Simulation summary

DFT (PBEsol) run on Sr3PdP4 (Immm, No. 71), (010) slab, film 13.6 angstroms in thickness finished: density of electronic states g(E) within roughly 0.2 eV on either side of the Fermi level = 0.396 states/eV per atom
SOGGA run on Fe5B2 (Cmmm, No. 65) finished: density of electronic states g(E) within roughly 0.2 eV on either side of the Fermi level = 0.614 states/eV per atom, spin polarisation of the electronic states near the Fermi level = -13.09 %, largest single-site spin moment (m_max) = 2.487 Bohr magnetons
DFT (PBEsol) run on MgSc2Ir (Fm-3m), (110) surface, 9.4 Å film finished: density of electronic states g(E) within roughly 0.2 eV on either side of the Fermi level = 0.986 states/eV per atom
DFT (r2SCAN) run on PtNiGa (C2/m, No. 12) finished: density of electronic states g(E) within roughly 0.2 eV on either side of the Fermi level = 0.432 states/eV per atom
WC run on Rh2Pt (I4/mmm, No. 139), (100) slab, film 6.8 angstroms in thickness finished: density of electronic states g(E) within roughly 0.2 eV on either side of the Fermi level = 1.863 states/eV per atom
TM run on WRhPt3Ni (Cmcm, No. 63), (110) slab, film 8.1 angstroms in thickness finished: density of electronic states g(E) within roughly 0.2 eV on either side of the Fermi level = 1.107 states/eV per atom, spin polarisation of the electronic states near the Fermi level = -12.16 %, largest single-site spin moment (m_max) = 0.774 Bohr magnetons
vdW-DF-cx run on LaNi2SnP (P4/nmm), (100) surface, 10.6 Å film finished: density of electronic states g(E) within roughly 0.2 eV on either side of the Fermi level = 0.664 states/eV per atom
r²SCAN+SOC run on LaRuSi2 (P2_1/m, No. 11), (010) slab, film 4.1 angstroms in thickness (remark: doubtful) finished: density of electronic states g(E) within roughly 0.2 eV on either side of the Fermi level = 0.557 states/eV per atom
BLYP run on Ru2CuAl3, (010)-cut slab, approximately 12 Å thick, {110} in cubic notation, with iridium replacing the outermost ruthenium finished: density of electronic states g(E) within roughly 0.2 eV on either side of the Fermi level = 0.356 states/eV per atom
DFT (r2SCAN) run on Fe5Co2 (R-3m), (0001) surface, 11.3 Å film finished: density of electronic states g(E) within roughly 0.2 eV on either side of the Fermi level = 0.521 states/eV per atom, spin polarisation of the electronic states near the Fermi level = -51.71 %, largest single-site spin moment (m_max) = 2.969 Bohr magnetons
r²SCAN+D3(BJ) run on TiTe (P4/nmm, No. 129), 2D form, 3 layers thick finished: density of electronic states g(E) within roughly 0.2 eV on either side of the Fermi level = 0.706 states/eV per atom
hybrid DFT (HSE06) run on ordered W0.75Mo0.25C, (100)-cut slab, ~7 Å thick ({11-20} of the parent hexagonal lattice), outermost Mo replaced by V (remark: doubtful) finished: density of electronic states g(E) within roughly 0.2 eV on either side of the Fermi level = 0.333 states/eV per atom
r²SCAN+SOC run on Zr3W3N4 (C2, No. 5) finished: density of electronic states g(E) within roughly 0.2 eV on either side of the Fermi level = 0.431 states/eV per atom
r²SCAN+rVV10 run on CaZr4Zn5 (P4/mmm), (101) surface, 6.6 Å film finished: density of electronic states g(E) within roughly 0.2 eV on either side of the Fermi level = 1.053 states/eV per atom
optPBE-vdW run on Ru2PtAl3 (Cmmm, No. 65), (010) slab, film 12.6 angstroms in thickness finished: density of electronic states g(E) within roughly 0.2 eV on either side of the Fermi level = 0.396 states/eV per atom
TM run on Ru3CuAl6 (Amm2, No. 38), (010) slab, film 8.7 angstroms in thickness finished: density of electronic states g(E) within roughly 0.2 eV on either side of the Fermi level = 0.419 states/eV per atom